| compound | symmetry | system | theory | remark | result |
|---|---|---|---|---|---|
| neodymium tritelluride | Cmcm, #63 | 2D slab, 1 monolayer | rVV10 | doubtful | density of states within about 0.2 eV of the Fermi level 0.507 states/eV per atom; spin polarisation near the Fermi level 44.13 % |
| InSn | P-6m2 | (11-20) surface, 14.6 Å film | DFT-LDA | - | density of states within about 0.2 eV of the Fermi level 0.532 states/eV per atom |
| Y2NiP | Amm2, #38 | (110) face, t_film = 8.3 Å | MGGAC | - | density of states within about 0.2 eV of the Fermi level 0.569 states/eV per atom |
| NbO | Pm-3m | (110) surface, 6.9 Å film | r2SCAN meta-GGA | - | density of states within about 0.2 eV of the Fermi level 0.691 states/eV per atom |
| Ta2WS5Se | Cm | sheet, 1 layer | HSE06+D3(BJ) | - | density of states within about 0.2 eV of the Fermi level 0.441 states/eV per atom |
| MnPt4Ni5 | P4/m | (101) surface, 9.2 Å film | r2SCAN meta-GGA | - | density of states within about 0.2 eV of the Fermi level 0.855 states/eV per atom; spin polarisation near the Fermi level -55.98 % |
| MgTiIrPt | I-4m2, #119 | - | HSE06 hybrid DFT | - | density of states within about 0.2 eV of the Fermi level 0.221 states/eV per atom; mean Fermi velocity 8.093 10⁵ m/s |
| Sn2HgS3 | I4/mmm, #139 | - | vdW-DF-cx | - | density of states within about 0.2 eV of the Fermi level 0.300 states/eV per atom |